formula & symmetry & method & colour CIELAB (L*) & colour CIELAB (a*) & colour CIELAB (b*) & colour CIELAB (C*) \\
\hline
tetragonal intermetallic Sr₂Ag₃Ga₄Al & P-4m2 & r2SCAN & 82 & -2 & 11 & 11 \\
orthorhombic intermetallic HfRhCu & Cmcm & r2SCAN & 77 & 2 & 4 & 4 \\
BiMo2S2 & P21/m & r2SCAN & 72 & -1 & -2 & 2 \\
orthorhombic intermetallic LaCoAl₄ & Cmcm & r2SCAN & 79 & 0.00 & -1 & 1 \\
tetragonal intermetallic SrPd₂Au₄ & I4/mmm & r2SCAN & 78 & 4 & 4 & 6 \\
orthorhombic Ni₆Zn₅Si (nickel zinc silicide) & Immm & r2SCAN & 79 & 0.00 & 14 & 14 \\
tetragonal intermetallic CoRu₂Al₃ & P4/mmm & r2SCAN & 72 & 3 & 8 & 8 \\
orthorhombic intermetallic Y₆Ni₂Pd & Immm & r2SCAN & 80 & -1 & 5 & 5 \\
monoclinic intermetallic Sr₂Ag₃Au₂ & C2/m & r2SCAN & 84 & -1 & 6 & 7 \\
orthorhombic intermetallic Sc₂In₃ & Fdd2 & r2SCAN & 77 & 2 & 1 & 2 \\
tetragonal intermetallic LaSc₂Al₃ & P4/mmm & r2SCAN & 82 & -1 & 1 & 2 \\
tetragonal intermetallic VRh₆Ir & P4/mmm & r2SCAN & 90 & -1 & 0.00 & 1 \\
MnAuSb & F-43m & r2SCAN & 82 & -6 & 8 & 10 \\
orthorhombic CrFe₂B₄ (chromium iron boride) & Immm & r2SCAN & 75 & 2 & 1 & 3 \\
tetragonal LaNiCuP₂ (lanthanum nickel copper phosphide) & I-4m2 & r2SCAN & 70 & 4 & -1 & 4 \\
SmCoGa5 & P4/mmm & r2SCAN & 79 & -1 & -5 & 5 \\